RPBE//rev-vdW-DF2 run on NbI₅ on Si-terminated NbSi₂(101̄2) with 6.5 preadsorbed CH₃ per nm², 1.53 nm² surface supercell (remark: the same calculation in rev-vdW-DF2 missed its lab check on clean surfaces; the surface itself rearranges; includes a transfer of charge that depends on the cell, and is probably overstated; may include a further rebuilding of the surface) finished: E_ads (negative if bound) = -0.07 eV
vdW-DF2 run on CHF₃ on unpassivated, bare Pt(111), molecular adsorption, coverage 0.94 nm⁻² (remark: the same calculation in r2SCAN+rVV10 missed its lab check) finished: adsorption energy E_ads (negative = exothermic) = -0.20 eV
optB88-vdW//rev-vdW-DF2 run on cyclo[CH2CH2CH2CHCH] adsorbed on Al-terminated NiAl(100) (remark: the same calculation in rev-vdW-DF2 missed its lab check) finished: E_ads (negative if bound) = -1.88 eV, E_f (vs. CH₄(g), H₂(g)) = 2.92 eV
RPBE-D3//r2SCAN+rVV10 run on SiMe3(NMe2) adsorbed on α-cristobalite SiO2(101) with 4.9 Si-H per nm², molecular adsorption, coverage 0.61 nm⁻² (remark: not checked against measurements) finished: adsorption energy E_ads (negative = exothermic) = -0.44 eV